DFT results

Formula	Space group	Method	Result
CaF₅Fe	No. 14	r2SCAN + SOC	anisotropy constant K 0.0038 MJ/m³; magnetocrystalline anisotropy energy 0.0024 meV per magnetic atom
TiV4Ga	Cmmm	r2SCAN + SOC	anisotropy constant K 0.0059 MJ/m³; magnetocrystalline anisotropy energy 0.0008 meV per magnetic atom
Co₃Si	No. 140	r2SCAN + SOC	anisotropy constant K 0.33 MJ/m³; magnetocrystalline anisotropy energy 0.029 meV per magnetic atom; magnetic anisotropy field H_K 3.1 T; dimensionless magnetic hardness (κ) 2.38; upper bound on (BH)_max 15 kJ/m³
Fe₅GaZn₂	No. 139	r2SCAN + SOC	anisotropy constant K -0.90 MJ/m³; magnetocrystalline anisotropy energy -0.11 meV per magnetic atom
Zr3Mn2Pt	P4/mmm	r2SCAN + SOC	anisotropy constant K 1.43 MJ/m³; magnetocrystalline anisotropy energy 0.50 meV per magnetic atom
MnNiPd₂	No. 139	r2SCAN + SOC	anisotropy constant K 2.54 MJ/m³; magnetocrystalline anisotropy energy 0.44 meV per magnetic atom
CoFe₂Sc₆	No. 71	r2SCAN + SOC	anisotropy constant K 0.11 MJ/m³; magnetocrystalline anisotropy energy 0.040 meV per magnetic atom; magnetic anisotropy field H_K 1.2 T; dimensionless magnetic hardness (κ) 1.63; upper bound on (BH)_max 10 kJ/m³
Co2Pd	Pnma	r2SCAN + SOC	anisotropy constant K 0.18 MJ/m³; magnetocrystalline anisotropy energy 0.021 meV per magnetic atom; magnetic anisotropy field H_K 0.35 T; dimensionless magnetic hardness (κ) 0.36; upper bound on (BH)_max 264 kJ/m³
CaFe₆Ge₆	No. 191	r2SCAN + SOC	anisotropy constant K -0.54 MJ/m³; magnetocrystalline anisotropy energy -0.10 meV per magnetic atom
TiV3Ru4	Pmmm	r2SCAN + SOC	anisotropy constant K 0.023 MJ/m³; magnetocrystalline anisotropy energy 0.0053 meV per magnetic atom
CrMn2Rh	P4/mmm	r2SCAN + SOC	anisotropy constant K 0.12 MJ/m³; magnetocrystalline anisotropy energy 0.014 meV per magnetic atom; magnetic anisotropy field H_K 0.31 T; dimensionless magnetic hardness (κ) 0.40; upper bound on (BH)_max 162 kJ/m³
Cr₄MoZr	No. 216	r2SCAN + SOC	anisotropy constant K 0.40 MJ/m³; magnetocrystalline anisotropy energy 0.053 meV per magnetic atom